Computed values

With DFT-r2SCAN, we obtain for Ca7Zr4TiO16 (Cm) a volumetric mass density of 4.34 g/cm3, a formation energy with respect to competing phases of 54 meV/atom and an atomization energy per atom of 6.52 eV per atom.
With r²SCAN+rVV10, we obtain for Ba3CaGe2 (Ibam) a cell volume per atom of 37 Å^3/atom.
With the study of a defect (r²SCAN, against HSE06's band edges), we obtain for Ag_i in Zr5Ti7O24 (Pc) a defect formation enthalpy at mid-gap E_F under the growth conditions most favourable to the defect of 3.80 eV and a ΔE_f of the interstitial (E_F at mid-gap, μ of the pure element) of 3.80 eV.
Calculations on rhombohedral CuTi2S4 with DFT-r2SCAN (remark: the magnetic order is undecided) yield a largest site-resolved magnetic moment of 0.73 μ_B, a magnetisation μ_0M of 0.09 T, a magnitude of the spin polarisation P at the Fermi energy of 86 % and an E(lowest non-FM order) − E(FM) of 1 meV per magnetic atom.